First-principles data

Crystal	System	Method	Remark	Nuclear quadrupole coupling constant C_Q of ⁶⁷Zn [MHz]
reduced-density amorphous InGaZnO4 (ρ = 5.24 g cm⁻³)	Zn atom (bonded to 4 O; 2.86 Å from the defect) at an O vacancy (charge 0; the missing O was bonded to 2 Ga and 1 Zn; nearest metals Ga at 1.7 Å, Ga at 1.8 Å, Zn at 1.9 Å, Zn at 2.9 Å and Zn at 3.6 Å)	LAK on r2SCAN geometries	such values missed their lab check; a learned potential made the glass	36.1